Cd3Pb2Se4Te in Cm
functional: PET-OMat-S (machine-learned potential)
volume: 34.8 Å³ per atom